Computed values

gold cadmium oxide (Au2CdO4) (space group I41/a) / WC (remark: doubtful: it includes the strain energy of another functional's geometry) / formation energy -0.47 eV atom⁻¹
ZrSn4S6Se4 (space group P3m1), point defect Te_S (site 4 of 6), 1/18 substitution / N12 (remark: doubtful: it includes the strain energy of another functional's geometry) / substitution energy E_sub 0.51 eV
Cs2Sb2Al2O7 (space group P-3m1), (10-10) slab, 9.9-Å-thick slab / GGA-PBEsol / ionization energy 3.79 eV
palladium monotelluride (space group R-3m), point defect As_Te, 1/14 substitution / rVV10 / substitution energy E_sub 0.44 eV
copper platinum antimonide (CuPtSb) (space group Cmce) / HSE12s / density of states within about 0.4 eV of the Fermi energy 0.306 states/eV per atom
BaSr2Zn (space group P4/mmm), (110) surface, 5.6 Å film / GGA-PBEsol (remark: doubtful) / density of states within about 0.2 eV of the Fermi energy 1.222 states/eV per atom
Mo2Se3Te (space group R3m), point defect V_Mo^{×} (next to 6 Se), cell size N_atoms = 24 / N12 (remark: doubtful: the moment doesn't fit the electron count, so bands are partly filled on this k-mesh) / net spin magnetic moment per cell 1.505 μB / largest on-site spin moment 0.207 μB
In2SeS (space group Pmn21) / r²SCAN / electron band mass 0.32 m₀